Simulation summary

HfRuNiSi2 (hafnium ruthenium nickel silicide) (I-4m2), (100) face, 3.8 Å film | HSE06 hybrid DFT (remark: doubtful: it includes the strain energy of another functional's geometry) | surface energy: 2.15 J/m²
InAl2Ga2Sb5 (indium aluminum gallium antimonide) (Imm2) | r2SCAN+D4 (remark: doubtful: it includes the strain energy of another functional's geometry) | energy of mixing from InAl4Sb5 and InGa4Sb5 in the Imm2 structure: 3.482 meV/atom
Mg2IrInO6 (magnesium iridium indium oxide) (R3), neutral vacant Mg site (site 2 of 2), 40-atom cell | TASK (remark: not the ground state) | calculated gap between filled and empty levels: 0.000 eV
Sc3Ga2N5 (scandium gallium nitride) (Immm), (010) face, 8.9 Å film | HSE06 hybrid DFT | calculated band gap: 2.01 eV
intermetallic Ni2AuSn4(11-20) (R-3m), 8.4 Å film | HSE06 hybrid DFT (remark: doubtful: it includes the strain energy of another functional's geometry) | surface energy: 0.93 J/m²
FePd5Sb (P4/mmm), neutral Fe-on-Pd antisite (10-fold site), 28-atom cell, from the pure elements | GGA-PBEsol | formation energy: 1.05 eV
intermetallic Cu2Al3 (P-3m1) | GGA-PBEsol | volume: 14.5 Å³ per atom
In3Ge (I4/mmm) | RPA@r2SCAN | formation energy: 0.17 eV per atom